Q: What does r2SCAN give for F incorporated on the O sublattice neighboring H in an interstitial position in monoclinic hafnium(IV) oxide (charge 0, on the O site with 3 Hf at 2.04 to 2.14 Å, atom: F with 3 Hf at 2.15 to 2.28 Å and 5 O at 2.52 to 2.64 Å, part of the defect)?
A: The F Bader charge q (ground state) is -0.79 e.

Q: What does RPBE//r2SCAN+rVV10 give for the reaction Cu(CO)2* + 2 Cl* → Cu vacancy + CuCl2(CO)2(g) at a top Cu atom (originally bonded to 4 Cl) on (001) CuCl₂ (1.67 nm² cell) (remark: not checked against measurements; a lower magnetic state may exist; an electron also moves, which the equation doesn't show; its electronic state is in doubt)?
A: The ΔE_des of the etch product is 0.42 eV.

Task: estimate the PBEsol on HSE06 geometries result for Na incorporated on the Ga sublattice in wurtzite gallium mononitride (#186) (charge 0, spin 1, about Cs symmetry, nucleus: Na with 4 N at 2.18 to 2.25 Å, part of the defect, 2.25 Å from the atom with the most spin) (remark: the isotropic part lacks core polarization).
Answer: ²³Na isotropic hyperfine coupling constant -16.0 MHz and anisotropic ²³Na hyperfine constant b (A∥ = a + 2b) -4.31 MHz

Task: estimate the transition-state theory on HSE06-D3(BJ)//r2SCAN+rVV10 result for the reaction O-H* + SiMe3(NHSiMe3) → O-SiMe3* + SiMe3(NH2) (SiMe3(NHSiMe3) = hexamethyldisilazane) on amorphous SiO2 with 4.1 OH per nm² (1.45 nm² cell, gas at 10 Pa) (remark: not checked against measurements; one patch of a glass that a learned potential made; the reference surface relaxed to a lower form; the slab has a lower form).
Answer: log10(k_des/s⁻¹) of the gaseous product at 250 °C 12.6

Task: estimate the r2SCAN result for antisite N on the Al sublattice in wurtzite aluminium nitride (charge +2, atom: N with 4 N at 1.57 to 1.58 Å, part of the defect).
Answer: N Bader charge q (ground state) 0.14 e and change in N Bader charge relative to the perfect crystal 2.54 e

Q: What does r2SCAN with semicore states give for a Ga atom (bonded to 4 O at 1.84 to 1.87 Å) (the 3rd highest in coupling of 3 such) in InGaZnO₄ (amorphous) (defect-free, quenched sample 8) (remark: such values missed their lab check; a learned potential made the glass)?
A: The ⁷¹Ga quadrupole coupling constant (C_Q) is -10.3 MHz.

Q: What does ωB97M-V without VV10//ωB97X-D3(BJ) give for gaseous Au(PMe3) (name: (trimethylphosphine)gold) (remark: not checked against measurements)?
A: The mean static electronic polarizability ⟨α⟩ is 17.3 Å3.

Q: What does transition-state theory on ωB97M-V//r2SCAN+rVV10 give for the reaction HfCl4 → HfCl3* + Cl* (dissociative adsorption) on bare α-Al2O3(0001) (1.37 nm² cell) (remark: r2SCAN+rVV10 missed its lab check on barriers)?
A: The log10 of the rate constant in s⁻¹ from the adsorbed state at 100 °C is 7.9, the log10 of the rate constant in s⁻¹ from the adsorbed state at 200 °C is 8.9, the log10 of the rate constant in s⁻¹ from the adsorbed state at 300 °C is 9.6 and the log10 of the rate constant in s⁻¹ from the adsorbed state at 400 °C is 10.1.

Task: estimate the PBE0-D3(BJ) on r2SCAN+rVV10 geometries result for the reaction Al-O + NH3 → Al-NH2 + H-O of one molecule with one Al-O bond in amorphous phase of HfAl₂O₅ (at one 1.8 Å bond picked for a low transition state, with the attacked Al bonded to 4 O, and the leaving O to 3 Al at angles of 120° and 131° to the bond) (remark: barely checked against measurements; a learned potential made the glass; other bonds change too; probably about 0.2 eV too low, to judge by coupled cluster on molecules; the search is unsure in glasses with a metal; includes a lasting rearrangement of the glass).
Answer: transition state energy ETS (referenced to the free gas and pristine glass) 0.53 eV

Task: estimate the r2SCAN-D4//ωB97X-D3(BJ) result for the gas-phase dissociative ionization e⁻ + SiH2F(NsBu2) → SiH2F⁺ + NsBu2 + 2 e⁻ (remark: not checked against measurements).
Answer: thermochemical threshold at 0 K 12.05 eV

Q: What does rev-vdW-DF2 give for the reaction Ta(CH3C(CH2)(CH3)N)* → Ta* + CH3C(CH2)(CH3)N* on Si-terminated TaSi2(10-12) (remark: this method missed its lab check; the saddle has no imaginary mode on a rigid slab; the surface itself rearranges)?
A: The activation barrier relative to the adsorbed reactant is 1.60 eV.

Q: What does LAK on r2SCAN geometries give for an O atom (bonded to 2 In and 2 Ga; 3.01 Å from the defect) at an O vacancy holding one H (charge +1; as H on metal; the missing O was bonded to 4 In; nearest metals In at 2.2 Å, In at 2.3 Å, In at 2.4 Å, In at 2.5 Å and In at 3.7 Å) in amorphous In-Ga mixed oxide with a molar In-to-Ga ratio of 1:1 (remark: such values missed their lab check; a learned potential made the glass)?
A: The ¹⁷O NMR quadrupolar coupling parameter C_Q is 2.28 MHz.

Q: What does HSE06 give for O on N's site in a stack of amorphous Ta₂O₅ between TiN(001) electrodes with 5.2 more O per nm² (in the electrode's outer plane at interface 1, at a site bonded to 5 Ti, 8.6×10¹³ per cm²) (remark: one site in one model)?
A: The oxygen Bader charge is -1.40 e.

Q: What does scalar-relativistic CCSD(T) give for the sodium–platinum neutral-atom pair in isolation (lowest electronic state found, relative to the separate atoms) (remark: not checked against measurements)?
A: The E_int at R = 0.5 Å is 1274.3 eV, the E_int at R = 0.6 Å is 703.6 eV and the E_int at R = 0.7 Å is 413.1 eV.

Q: What does ωB97M-V//ωB97X-D3(BJ) give for gaseous CHF=CH⁺ (rearranged, cation of: 2-fluorovinyl radical)?
A: The spin multiplicity of the ground state is 1.

Task: estimate the RPBE//r2SCAN+rVV10 result for the reaction SiMe2(nOct)(NMe2) → SiMe2(nOct)* + NMe2* (SiMe2(nOct)(NMe2) = (dimethylamino)dimethyl(octyl)silane) on bare Mo(110) slab (1.54 nm² cell) (remark: not checked against measurements).
Answer: reaction energy with the products still adsorbed and the surface annealed, referenced to the separated reactants 0.57 eV

Task: estimate the r2SCAN+rVV10 result for the reaction Ti(acac)3* + Hacac(g) → Ti(acac)4* + H* (on O) at a top Ti atom (originally bonded to 5 O) on bare anatase TiO2(101) (1.55 nm² cell) (remark: not checked against measurements; a state may be metastable; crowded by its periodic images).
Answer: energy change on ligand uptake -1.00 eV

Q: What does r2SCAN ΔSCF give for C incorporated on the N sublattice neighboring antisite Si on the N sublattice in β-trisilicon tetranitride (charge 0, on the N site with 3 Si at 1.73 Å, atom: N with 3 Si at 1.75 to 1.76 Å, 3.3 Å from the defect) (remark: such values missed their lab check)?
A: The N 1s core-level shift relative to the same site in the perfect crystal is 0.36 eV, the N 1s core-level shift with respect to the site-averaged pristine bulk value is 0.06 eV, the initial-state contribution to the N 1s core-level shift relative to the same site in the perfect crystal is 0.53 eV and the core-hole screening component of the nitrogen 1s XPS chemical shift vs. the same crystallographic site in the defect-free crystal is -0.17 eV.

Q: What does r2SCAN-D4/SMD//B3LYP-D4 give for the aqueous cleavage of the Si-O bond of Si(OH)3-OB(OH)2 (a cluster model of borosilicate glass) by acid hydrolysis with H3O⁺ (3 further explicit waters, etchant at 1 mol/L, associative path) (remark: this method missed its lab check; probably too high, as the hydronium must stay beside the bond)?
A: The Gibbs free energy of activation ΔG‡ at 25 °C for the greatest climb from the reactants or any previously reached minimum is 76.7 kJ mol⁻¹ and the log10 of the reaction rate per bond in 1/s from the Eyring equation at 25 °C with 1 M etchant is -0.6.

Task: estimate the rev-vdW-DF2 result for the reaction Ru(cyclo[C(CHCH3)CHCHCHCH])(EtCp)* → Ru(EtCp)* + cyclo[C(CHCH3)CHCHCHCH]* on Ru(0001) (remark: this method puts whole depositions too far uphill).
Answer: ΔE of reaction with adsorbates at infinite separation -0.86 eV

Q: What does PBE0-D3(BJ)//ωB97X-D3(BJ) give for the gas-phase dissociative ionization e⁻ + Ge(vinyl)2 → Ge(vinyl)⁺ + C2H3 + 2 e⁻ (remark: not checked against measurements)?
A: The thermochemical threshold at 0 K is 10.01 eV.

Task: estimate the rev-vdW-DF2 result for NH overlayer on Ir(211) (1.09 nm² cell) (remark: at best metastable in rev-vdW-DF2).
Answer: adlayer formation energy per adsorbate at 12.8/nm², with gaseous NH₃ and H₂ as reference states 0.53 eV

Q: What does harmonic transition-state theory on optB88-vdW//rev-vdW-DF2 give for splitting of chemisorbed AlClI₂ into adsorbed AlClI and an iodine adatom on Al-terminated Al₃Ta(110) (remark: the same calculation in rev-vdW-DF2 missed its lab check on barriers)?
A: The lg(k_fwd/s⁻¹) at 200 °C is 8.8, the lg(k_fwd/s⁻¹) at 300 °C is 9.5, the lg(k_fwd/s⁻¹) at 400 °C is 10.0, the log10 of the reverse rate coefficient in s⁻¹ per surface site at 300 °C, for unit coverages of the reacting species is 11.7 and the log10 of the reactive sticking probability at 300 °C is 0.0.

Q: What does scalar-relativistic MP2 give for the nitrogen–calcium neutral-atom pair in isolation (lowest electronic state found, relative to the separate atoms) (remark: not checked against measurements; the basis may hold a barely bound electron too tightly)?
A: The E_int at R = 0.5 Å is 384.0 eV.

Q: What does LAK on r2SCAN geometries give for an O atom (bonded to 2 Ga and 1 Zn at 1.84 to 1.96 Å) in amorphous Ga-Zn mixed oxide with a molar Ga-to-Zn ratio of 2:1 (defect-free, quenched sample 1) (remark: such values missed their lab check; a learned potential made the glass)?
A: The ¹⁷O NMR quadrupolar coupling parameter C_Q is 5.59 MHz.

Q: What does rev-vdW-DF2 give for B_Sn defect in a free-standing 1T-SnS₂ monolayer (remark: a further charge may be stable)?
A: The favoured charge state q for EF in the middle of the gap is 1 e.

Task: estimate the harmonic transition-state theory on RPBE//rev-vdW-DF2 result for surface decomposition of N(CH₃)₂* to CH₃NCH₂* + H* on the Si termination of tetragonal-phase WSi₂(112) (remark: the surface itself rearranges).
Answer: log10 of the reverse rate coefficient in s⁻¹ per surface site at 300 °C, for unit coverages of the reacting species 5.5

Q: What does HSE06 give for Cu on a lattice site in diamond cubic elemental silicon (#227) (charge 0, spin 1/2, about Cs symmetry, nucleus: Si with 4 Si at 2.34 to 2.36 Å, 2.34 Å from the atom with the most spin, mean of 2 alike) (remark: not the lowest state that a search found; not HSE06's ground state; may be spin-contaminated; sensitive to the k-mesh; the isotropic part lacks core polarization)?
A: The smallest-magnitude principal value of the ²⁹Si hyperfine tensor is -3.48 MHz, the ²⁹Si principal hyperfine coupling constant (intermediate in magnitude) is -4.69 MHz and the ²⁹Si principal hyperfine coupling constant of largest magnitude is -17.6 MHz.

Task: estimate the r2SCAN+rVV10 result for a cluster of 4 Zn atoms on a WSe₂ monolayer (unreacted with the surface) (remark: this method missed its lab check).
Answer: energy of the heaped or upright form less the flat-lying form -0.21 eV

Task: estimate the PBE0-D3(BJ)//ωB97X-D3(BJ) result for the gas-phase dissociation Mo(NtBu) → Mo + NtBu (remark: not checked against measurements; a ground state's spin is unsure).
Answer: dissociation energy at 0 K 2.97 eV

Q: What does B2GP-PLYP-D3(BJ)//ωB97X-D3(BJ) give for the gas-phase dissociative electron attachment e⁻ + IrMeF3 → IrMeF2⁻ + F (remark: not checked against measurements; a ground state's spin is unsure)?
A: The thermochemical threshold at 0 K is 0.41 eV.

Q: What does RPBE on rescaled r2SCAN geometries give for O in an interstitial position in titanium (#194) (most stable site, O next to 6 Ti, O taken from H2O with release of H2) (remark: the same calculation in r2SCAN missed its lab check on heats of solution)?
A: The solution energy E_sol excluding zero-point energy is -2.72 eV and the impurity solution energy after r2SCAN zero-point correction is -2.93 eV.